Crystal & System & Method & Remark & Al 2p3/2 binding energy (referenced to the vacuum level of the adsorbate-free surface, calibrated to one measured line) [eV] \\
\hline
non-crystalline Al2O3 carrying 7.2 fluorine atoms per nm² of surface & surface Al atom (bonded to F and 4 O, and to N of the adsorbate; 1.7 Å below the adsorbate-free surface's top heavy atom) beside intact adsorbed HNMe2, θ = 0.90 nm⁻² & r²SCAN ΔSCF on r²SCAN+rVV10 geometries & its lab check passed, but had no case like this; one small patch, and a learned potential made the glass; the surface is metastable, as it has a lower form; its calibration, in a metal, may not carry over & 81.59 \\